According to r2SCAN+rVV10, rhodium-site tin in L12 TaRh3 (on 1 of 24 sublattice sites) has a substitution energy of 0.49 eV. According to DFT-HSE06, selenium-site tellurium in Mg6S5Se in C2/m, no. 12 (on 1 of 6 sublattice sites) has a substitution energy of 1.47 eV. At the WC level, sulfur-site antimony (site 2 of 3) in Cd2STe in P3m1, no. 156 (on 1 of 9 sublattice sites) (remark: doubtful: it includes the strain energy of another functional's geometry) shows a substitution energy of 1.88 eV. At the rVV10 level, sulfur-site arsenic (site 3 of 3) in TaMo3S6Se2 in P-6m2, no. 187 (on 1 of 18 sublattice sites) shows a substitution energy of 1.83 eV. According to DFT (LDA), tellurium-site antimony (site 2 of 7) in Sn3Ge5SeTe7 in P1, no. 1 (on 1 of 14 sublattice sites) (remark: doubtful) has a substitution energy of 0.44 eV. According to DFT-PBEsol, platinum-site palladium in NbMo5Pt2 in P-4m2, no. 115 (on 1 of 8 sublattice sites) has a substitution energy of 0.77 eV. At the DFT-r2SCAN level, tin-site bismuth in Mg3RuPd2Sn3 in P-62m, no. 189 (on 1 of 9 sublattice sites) shows a substitution energy of 0.52 eV. At the r2SCAN+SOC level, Ge substituting for Bi in Ca4Bi2O in I4/mmm (1 in 10) (remark: doubtful) shows a substitution energy of 1.20 eV. According to BLYP, silver-site lead in Pt2AgB in P21/m, no. 11 (on 1 of 8 sublattice sites) (remark: doubtful: it includes the strain energy of another functional's geometry) has a substitution energy of 0.75 eV. At the DFT-HSE06 level, arsenic-site cobalt in Ag3AsO4 in P-43n, no. 218 (on 1 of 4 sublattice sites) (remark: doubtful: it includes the strain energy of another functional's geometry) shows a substitution energy of 4.03 eV. According to DFT-PBEsol, niobium-site antimony (next to 3 C and 3 N) in Nb2MoCN2 in P3m1, no. 156 (on 1 of 8 sublattice sites) has a substitution energy of 4.99 eV. According to vdW-DF, carbon-site bromine (4-fold site) in Al6C3N2 in R-3m, no. 166 (on 1 of 9 sublattice sites) (remark: doubtful: it includes the strain energy of another functional's geometry) has a substitution energy of 3.38 eV. At the DFT-PBEsol level, Mo substituting for W (6-fold site) in a sheet of WSTe (1 in 12) shows a substitution energy of -0.37 eV. At the DFT-r2SCAN level, oxygen-site bromine (6-fold site) in T′-La2CuO4 in I4/mmm, no. 139 (on 1 of 20 sublattice sites) shows a substitution energy of 2.30 eV. At the DFT-r2SCAN level, Hg substituting for Zn (site 2 of 2) in Ba2Zn2PAsO in Cm (1 in 8) shows a substitution energy of 1.29 eV. At the DFT-r2SCAN level, manganese-site hafnium in MnCo2Al4 in R-3m, no. 166 (on 1 of 6 sublattice sites) shows a substitution energy of 0.73 eV. At the BEEF-vdW level, tin-site antimony (site 4 of 6) in Sn6Ge5Si in P3m1, no. 156 (on 1 of 24 sublattice sites) (remark: doubtful: it includes the strain energy of another functional's geometry) shows a substitution energy of 0.13 eV. At the DFT-HSE06 level, Ag substituting for Zn in kesterite Cu2ZnGeS4 in I-4 (1 in 4) (remark: doubtful: it includes the strain energy of another functional's geometry) shows a substitution energy of 2.29 eV. According to PET-MAD-S 1.6 (machine-learned potential), ruthenium-site platinum in LaRu2Ga2 in I4/mmm, no. 139 (on 1 of 10 sublattice sites) has a substitution energy of -1.77 eV. According to DFT-HSE06, tin-site bismuth (site 3 of 3) in Ni5Sn7 in I4mm, no. 107 (on 1 of 21 sublattice sites) has a substitution energy of 0.86 eV. According to vdW-DF3-opt2, hafnium-site copper (13-fold site) in Hf3Te2 in I4/mmm, no. 139 (on 1 of 15 sublattice sites) has a substitution energy of 1.37 eV. According to DFT (LDA), hafnium-site niobium in full-Heusler HfNi2Sn in Fm-3m, no. 225 (on 1 of 8 sublattice sites) (remark: doubtful: it includes the strain energy of another functional's geometry) has a substitution energy of 1.19 eV. According to PET-OMat-S (machine-learned potential), selenium-site nitrogen (site 4 of 4) in Zr3S2Se4 in P3m1, no. 156 (on 1 of 16 sublattice sites) (remark: doubtful: it includes the strain energy of another functional's geometry) has a substitution energy of 1.10 eV. According to DFT-PBEsol, hafnium-site zirconium in HfGe2 in C2/c, no. 15 (on 1 of 10 sublattice sites) has a substitution energy of -0.42 eV. According to DFT-r2SCAN, cadmium-site gallium in Fr2CdSe2 in Ibam, no. 72 (on 1 of 6 sublattice sites) has a substitution energy of 1.12 eV. At the DFT-r2SCAN level, iron-site copper in Zr4FeNi in I422, no. 97 (on 1 of 4 sublattice sites) shows a substitution energy of -0.49 eV. According to DFT-PBEsol, tin-site rhenium in Ca2SnO4 in Pbam, no. 55 (on 1 of 4 sublattice sites) has a substitution energy of 1.87 eV. At the DFT-PBEsol level, aluminum-site gallium (next to 9 Al and 3 Cu) in Ti4CuAl3 in P3m1, no. 156 (on 1 of 12 sublattice sites) shows a substitution energy of 0.09 eV. At the MS1 level, hafnium-site vanadium (site 2 of 3) in Hf3ZrS5Se3 in P3m1, no. 156 (on 1 of 9 sublattice sites) (remark: doubtful: it includes the strain energy of another functional's geometry) shows a substitution energy of 2.81 eV. According to DFT (LDA), molybdenum-site arsenic in 2H-MoTe2 (on 1 of 8 sublattice sites) (remark: doubtful: it includes the strain energy of another functional's geometry) has a substitution energy of 2.83 eV. At the DFT-r2SCAN level, silver-site mercury (site 2 of 4) in AgVO3 in P1, no. 1 (on 1 of 8 sublattice sites) shows a substitution energy of 0.82 eV. At the SevenNet-0+D3(BJ) (machine-learned potential) level, silicon-site niobium in BaSi2 in P4332, no. 212 (on 1 of 16 sublattice sites) shows a substitution energy of 1.70 eV.